Computed values

Pd4Au3Al (space group I4/mmm), (100) surface, 6.1 Å film | r2SCAN+D3(BJ) | electronic DOS in a window of about ±0.2 eV centered on the Fermi energy: 0.447 states/eV per atom
rhombohedral AlMo₃Nb₃Pt (space group R3, No. 146) | OFR2 | electronic DOS in a window of about ±0.4 eV centered on the Fermi energy: 1.061 states/eV per atom
tetragonal CaFeP₂Ru (space group I-4m2, No. 119), arsenic substituting for phosphorus, site fraction 1/10 | r2SCAN | cell length a: 3.941 Å | unit-cell parameter c: 9.989 Å | mean dopant–neighbour distance over the 4 closest atoms: 2.372 Å | volume change per atom: 1.461 %
rhombohedral CdTe₆Zn₅ (space group R3, No. 146), neutral missing tellurium atom (site 3 of 4), relative to the pure elements, supercell of 24 atoms | PET-MAD-S 1.6 (machine-learned potential) | E_f: 3.42 eV
Na2LaYTe4 (space group P2/m) | PET-OMat-S (machine-learned potential) | ΔE_f: -1.37 eV atom⁻¹
α-zinc silicate | r2SCAN | electron band mass: 0.38 m0
In₃PdSc₄, (110) surface slab, ~9 Å thick, indexed on the ordered crystal's axes, outermost In replaced by Al | HSE12s | calculated band gap: 0.00 eV
rhombohedral C₄Hf₂TaV (11-20) (space group R-3m, No. 166), 4.7-Å-thick slab | PBEsol | electronic DOS in a window of about ±0.2 eV centered on the Fermi energy: 0.529 states/eV per atom
Mg3Y2 (space group P4/mmm), (110) surface, 5.3 Å film | r2SCAN+D3(BJ)-ATM | electronic DOS in a window of about ±0.2 eV centered on the Fermi energy: 0.873 states/eV per atom
Ni2Ge3O8 (space group C2/m), (110) surface, 9.8 Å film | r2SCAN | CBM depth below vacuum: 4.82 eV
cubic AlIrMgRh (space group F-43m, No. 216), neutral iridium on the rhodium site, periodic cell with 32 atoms | r2SCAN | mean radial shift ⟨Δr⟩ of the defect's first neighbours (negative if inward): 0.003 Å | largest host-atom relaxation distance: 0.011 Å
orthorhombic GeMo₃Si₅ (110) (space group Imm2, No. 44), 12.2-Å-thick slab | r2SCAN | average nearest-neighbor distance: 2.538 Å | geometric slab thickness excluding atomic radii: 11.10 Å | smallest interatomic separation: 2.458 Å
Y3PtAl3Ge2 (space group P-62m) | r2SCAN | cell length a: 6.971 Å | unit-cell parameter c: 4.229 Å
tetragonal CaSi₂Zn₂ (100) (space group I4/mmm, No. 139), 6.3-Å-thick slab | PBEsol | work function: 4.15 eV
tetragonal BaLaSb (space group I4/mmm, No. 139) | PET-OMat-S (machine-learned potential) | B_0: 29 GPa
tetragonal AlRh₃ (100) (space group I4/mmm, No. 139), 5.7-Å-thick slab | HSE06 (remark: doubtful: it includes the strain energy of another functional's geometry) | surface energy σ: 2.49 J m⁻²
orthorhombic Al₄As₂NP (space group Pmm2, No. 25) | WC | electronic DOS in a window of about ±0.4 eV centered on the Fermi energy: 0.049 states/eV per atom
hafnium lead carbide MAX phase (11-20), 5.0-Å-thick slab | HSE06 | electronic DOS in a window of about ±0.2 eV centered on the Fermi energy: 0.490 states/eV per atom
CaGaIr₂Si, (100) surface slab, ≈8-Å-thick layer, indices in the ordered crystal's lattice basis | HSE06 | work function: 4.15 eV
rhombohedral CuSiSr₂ (space group R3m, No. 160), neutral missing strontium atom (site 2 of 2), relative to the pure elements, supercell of 28 atoms | PBEsol | E_f: 2.22 eV
trigonal Cd₂CsP₂Rb (space group P-3m1, No. 164) | PBEsol (remark: without LO-TO splitting) | ω_max(Γ): 271 cm^-1
cubic LaPd₃S₄ (space group Pm-3n, No. 223), neutral sulfur on the palladium site, relative to the pure elements, supercell of 32 atoms | optB88-vdW (remark: doubtful: it includes the strain energy of another functional's geometry) | E_f: 1.24 eV
monoclinic CrMnO₆Y₂ (010) (space group P2₁/c, No. 14), 11.3-Å-thick slab | HSEsol (remark: not the ground state) | CBM depth below vacuum: 3.46 eV
monoclinic Hf₄S (space group P2/c, No. 13) | r2SCAN | electronic DOS in a window of about ±0.2 eV centered on the Fermi energy: 0.516 states/eV per atom
tetragonal strontium tellurate (space group I4₁/a, No. 88), neutral missing oxygen atom, relative to the pure elements, supercell of 24 atoms | r2SCAN | E_f: 1.36 eV
alpha′-Ag3In (space group Pm-3m), Ga substituting for In, 1 in 8 | PET-OMat-S (machine-learned potential) | substitution energy E_sub: 0.18 eV
Ag₄Mg₅Pd, (101) surface slab, ~13 Å thick ({510} of the parent cubic lattice), outermost Ag replaced by Cu | HSE06 | electronic DOS in a window of about ±0.2 eV centered on the Fermi energy: 0.277 states/eV per atom
rhombohedral PTe₂Ti₂ (space group R-3m, No. 166), isolated sheet, 1 ML | rev-vdW-DF2 | ΔE_f: -0.89 eV atom⁻¹
tetragonal CoFe₅Si₂ (space group P-4m2, No. 115), nickel substituting for cobalt, site fraction 1/4 | r2SCAN+rVV10 | electronic DOS in a window of about ±0.4 eV centered on the Fermi energy: 0.564 states/eV per atom | spin polarisation near the Fermi level: -26.95 % | total magnetic moment per cell: 48.66 μ_B | max. atomic spin moment m_s: 2.754 μ_B
hexagonal Co₂Nb (10-10) (space group P6₃/mmc, No. 194), 12.2-Å-thick slab | HSE06 (remark: doubtful: it includes the strain energy of another functional's geometry) | surface energy σ: 2.44 J m⁻²
tetragonal Co₂Si₂Zr (space group I4/mmm, No. 139), bismuth substituting for zirconium, site fraction 1/5 | HSE06 | substitution energy E_sub: 5.02 eV
ZrSc7Pt4Zn2 (space group Cm), middle pair | r2SCAN | closest separation of the Zr atom pair: 4.402 Å